Simulation summary

Calculations on the gas-phase ligand exchange WH2F4 + SiH4 → WH3F3 + SiH3F with PW6B95-D3(BJ)//ωB97X-D3(BJ) (remark: not checked against measurements; a structure keeps a stray imaginary mode) yield an activation enthalpy at 298 K relative to the separated reactants on the singlet surface of 15.7 kJ mol⁻¹.

Calculations on the gas-phase ligand exchange Sn(CH3)4 + SiCl(CH3)3 → Sn(CH3)3Cl + Si(CH3)4 with PW6B95-D3(BJ)//ωB97X-D3(BJ) (remark: not checked against measurements) yield an activation enthalpy at 298 K relative to the separated reactants on the singlet surface of 191.3 kJ mol⁻¹.

With ωB97M-V//ωB97X-D3(BJ), we obtain for the protolytic elimination of HF from WCl2F4 + HCl to form WCl3F3 in the gas phase (remark: this method missed its lab check on activation energies) an activation enthalpy at 298 K relative to the separated reactants on the singlet surface of 100.9 kJ mol⁻¹.

Calculations on the protonolysis channel of the gas-phase AlH(CH3)2 + HN(CH3)2 reaction leading to Al(N(CH3)2)(CH3)2 + H2 with r2SCAN-D4//ωB97X-D3(BJ) (remark: the same calculation in ωB97M-V missed its lab check on activation energies) yield an activation enthalpy at 298 K relative to the separated reactants on the singlet surface of -27.5 kJ mol⁻¹.

With r2SCAN-D4//ωB97X-D3(BJ), we obtain for the gas-phase abstraction Ni(N,N,N',N'-tetramethylethylenediamine)Cl2 + F → Ni(CH3N(CH3)CH2CHN(CH3)CH3)Cl2 + HF (tmeda: tetramethylethylenediamine) (remark: the same calculation in ωB97M-V missed its lab check on activation energies; spin-contaminated; part of the path wasn't followed, so the barrier may be higher) an enthalpy barrier at 298 K with respect to the free reactants on the doublet potential energy surface of -146.3 kJ mol⁻¹.

With PW6B95-D3(BJ)//ωB97X-D3(BJ), we obtain for the gas-phase protolysis W(CH3O)2F4 + CH3OH → W(CH3O)3F3 + HF (remark: the same calculation in ωB97M-V missed its lab check on activation energies) an activation enthalpy at 298 K relative to the separated reactants on the singlet surface of 49.5 kJ mol⁻¹.

With r2SCAN-D4//ωB97X-D3(BJ), we obtain for the ligand-exchange pathway from GeCl4 + BBr3 to GeBrCl3 + BBr2Cl in the gas phase (remark: not checked against measurements) an activation enthalpy at 298 K relative to the separated reactants on the singlet surface of 100.5 kJ mol⁻¹.

With PW6B95-D3(BJ)//ωB97X-D3(BJ), we obtain for the gas-phase insertion Pt(MeCp)(CH3)3 + SiHCl → Pt(SiHClCH3)(MeCp)(CH3)2 (remark: the same calculation in ωB97M-V missed its lab check on activation energies) an activation enthalpy at 298 K relative to the separated reactants on the singlet surface of -7.7 kJ mol⁻¹.

Calculations on the gas-phase protolysis Al(CH3CH(CH3)O)(CH3O)(CH3) + CH3OH → Al(CH3CH(CH3)O)(CH3O)2 + CH4 with r2SCAN-D4//ωB97X-D3(BJ) (remark: the same calculation in ωB97M-V missed its lab check on activation energies) yield an activation enthalpy at 298 K relative to the separated reactants on the singlet surface of -31.2 kJ mol⁻¹.

With r2SCAN-D4//ωB97X-D3(BJ), we obtain for the gas-phase protolysis Ni(EtCp)2 + N2H4 → Ni(NH2NH)(EtCp) + EtCpH (EtCpH: 1-ethylcyclopentadiene) (remark: the same calculation in ωB97M-V missed its lab check on activation energies; the saddle lies below the separated products) an activation enthalpy at 298 K relative to the separated reactants on the singlet surface of 79.8 kJ mol⁻¹.

Calculations on the gas-phase oxidative addition RhH(CO)3 + H2S → RhH2(SH)(CO)3 with PBE0-D3(BJ)//ωB97X-D3(BJ) (remark: the same calculation in ωB97M-V missed its lab check on activation energies) yield an activation enthalpy at 298 K relative to the separated reactants on the singlet surface of 28.7 kJ mol⁻¹.

With PBE0-D3(BJ)//ωB97X-D3(BJ), we obtain for Pt(CH2CHCH2)2 + SiHCl3 → PtH(CH2CHCH2)2(SiCl3) (gas phase, oxidative addition) (remark: the same calculation in ωB97M-V missed its lab check on activation energies) an activation enthalpy at 298 K relative to the separated reactants on the singlet surface of 23.5 kJ mol⁻¹.

With r2SCAN-D4//ωB97X-D3(BJ), we obtain for the vapor-phase conversion of Ta(CH3O)5 and CH3 into Ta(CH3O)4(HCHO) and CH4 by an abstraction mechanism (remark: the same calculation in ωB97M-V missed its lab check on activation energies) an enthalpy barrier at 298 K with respect to the free reactants on the doublet potential energy surface of 22.6 kJ mol⁻¹.

Calculations on the gas-phase protolysis Zn(C2H5)(OH) + H2O → Zn(OH)2 + C2H6 with PBE0-D3(BJ)//ωB97X-D3(BJ) (remark: the same calculation in ωB97M-V missed its lab check on activation energies) yield an activation enthalpy at 298 K relative to the separated reactants on the singlet surface of 77.1 kJ mol⁻¹.

Calculations on the gas-phase protolysis Zr(OH)2Cl2 + H2O → Zr(OH)3Cl + HCl with ωB97M-V//ωB97X-D3(BJ) (remark: this method missed its lab check on activation energies; the saddle lies below the separated products) yield an activation enthalpy at 298 K relative to the separated reactants on the singlet surface of 17.8 kJ mol⁻¹.

Calculations on the gas-phase insertion TaH3Cp2 + GeH2 → TaH2(GeH3)Cp2 with ωB97M-V//ωB97X-D3(BJ) (remark: this method missed its lab check on activation energies) yield an activation enthalpy at 298 K relative to the separated reactants on the singlet surface of -81.1 kJ mol⁻¹.

Calculations on the gas-phase protolysis SiH3Br + H2 → SiH4 + HBr with CCSD(T)//ωB97X-D3(BJ) (remark: the same calculation in ωB97M-V missed its lab check on activation energies; its basis overbinds saddles with such heavy atoms, so the barrier is probably too low) yield an activation enthalpy at 298 K relative to the separated reactants on the singlet surface of 229.8 kJ mol⁻¹.

With PBE0-D3(BJ)//ωB97X-D3(BJ), we obtain for the reaction WO2Cl2(g) + Si2Cl6(g) → WO2(SiCl3)Cl(g) + SiCl4(g) (remark: not checked against measurements) an activation enthalpy at 298 K relative to the separated reactants on the singlet surface of 220.4 kJ mol⁻¹.

With PBE0-D3(BJ)//ωB97X-D3(BJ), we obtain for the gas-phase protolysis InCp + CH3OH → In(CH3O) + CpH (remark: the same calculation in ωB97M-V missed its lab check on activation energies; the saddle lies below the separated products) an activation enthalpy at 298 K relative to the separated reactants on the singlet surface of 48.7 kJ mol⁻¹.

With r2SCAN-D4//ωB97X-D3(BJ), we obtain for the gas-phase abstraction Ir(EtCp)(CO)2 + O → Ir(cyclo[C(CHCH3)CHCHCHCH])(CO)2 + OH (remark: the same calculation in ωB97M-V missed its lab check on activation energies) an enthalpic barrier at 298 K from infinitely separated reactants along the triplet reaction path of -81.6 kJ mol⁻¹.

With PBE0-D3(BJ)//ωB97X-D3(BJ), we obtain for the ligand-exchange reaction SiH(CH3)2(N(CH3)2) + BH3 → SiH2(CH3)(N(CH3)2) + BH2CH3 in the gas phase (remark: not checked against measurements) an activation enthalpy at 298 K relative to the separated reactants on the singlet surface of 18.4 kJ mol⁻¹.

With PW6B95-D3(BJ)//ωB97X-D3(BJ), we obtain for the gas-phase ligand exchange Ti(CH3)2Cp2 + AlCl3 → Ti(CH3)Cp2Cl + Al(CH3)Cl2 (remark: not checked against measurements; the saddle lies below the separated products) an activation enthalpy at 298 K relative to the separated reactants on the singlet surface of -76.1 kJ mol⁻¹.

With CCSD(T)//ωB97X-D3(BJ), we obtain for the protolytic elimination of HCl from Ti(CH3O)Cl3 + CH3OH to form Ti(CH3O)2Cl2 in the gas phase (remark: the same calculation in ωB97M-V missed its lab check on activation energies; its basis overbinds saddles with such heavy atoms, so the barrier is probably too low) an activation enthalpy at 298 K relative to the separated reactants on the singlet surface of 16.8 kJ mol⁻¹.

With PBE0-D3(BJ)//ωB97X-D3(BJ), we obtain for the ligand-exchange pathway from GeH4 + SiH2I2 to GeH3I + SiH3I in the gas phase (remark: not checked against measurements) an activation enthalpy at 298 K relative to the separated reactants on the singlet surface of 158.9 kJ mol⁻¹.

Calculations on the gas-phase protolysis MnCp2 + CH3C(O)OH → Mn(CH3C(O)O)Cp + CpH with ωB97M-V//ωB97X-D3(BJ) (remark: this method missed its lab check on activation energies; a ground state's spin is unsure) yield an activation enthalpy at 298 K (from separated reactants, sextet path) of -1.2 kJ/mol.

Calculations on the gas-phase reaction HfCp2Cl2 + Si(NH2)4 → Hf(NH2)CpCl2 + Si(NH2)3(cyclo[CHCHCHCHCH]) (second reactant: a molecular model of an amino group; surface modeled: silicon nitride) with r2SCAN-D4//ωB97X-D3(BJ) (remark: not checked against measurements; another of the model's groups binds in the highest saddle, which may lie too low) yield an activation enthalpy at 298 K relative to the separated reactants on the singlet surface of 107.1 kJ mol⁻¹.

Calculations on the reaction Al(CH3)2Cl(g) + Si2Cl6(g) → Al(SiCl3)(CH3)Cl(g) + SiCl3CH3(g) with ωB97M-V//ωB97X-D3(BJ) (remark: not checked against measurements) yield an activation enthalpy at 298 K relative to the separated reactants on the singlet surface of 99.3 kJ mol⁻¹.

With PW6B95-D3(BJ)//ωB97X-D3(BJ), we obtain for the protolytic elimination of HCl from MoCl2I2 + HI to form MoClI3 in the gas phase (remark: the same calculation in ωB97M-V missed its lab check on activation energies; part of the path wasn't followed, so the barrier may be higher) an enthalpic barrier at 298 K from infinitely separated reactants along the triplet reaction path of 34.5 kJ mol⁻¹.

Calculations on the gas-phase ligand exchange Ga(CH3)3 + BBr3 → Ga(CH3)2Br + BBr2CH3 with r2SCAN-D4//ωB97X-D3(BJ) (remark: not checked against measurements) yield an activation enthalpy at 298 K relative to the separated reactants on the singlet surface of 15.0 kJ mol⁻¹.

With PBE0-D3(BJ)//ωB97X-D3(BJ), we obtain for the protolytic elimination of HF from AlCl2F + HCl to form AlCl3 in the gas phase (remark: the same calculation in ωB97M-V missed its lab check on activation energies; the saddle lies below the separated products) an activation enthalpy at 298 K relative to the separated reactants on the singlet surface of -27.7 kJ mol⁻¹.

Calculations on the protolytic elimination of CH4 from Al(CH3)2Cl + HBr to form Al(CH3)BrCl in the gas phase with CCSD(T)//ωB97X-D3(BJ) (remark: the same calculation in ωB97M-V missed its lab check on activation energies; its basis overbinds saddles with such heavy atoms, so the barrier is probably too low) yield an activation enthalpy at 298 K relative to the separated reactants on the singlet surface of 11.2 kJ mol⁻¹.

With ωB97M-V//ωB97X-D3(BJ), we obtain for the protolytic elimination of CH4 from SiHI(CH3)2 + HI to form SiHI2CH3 in the gas phase (remark: this method missed its lab check on activation energies) an activation enthalpy at 298 K relative to the separated reactants on the singlet surface of 155.5 kJ mol⁻¹.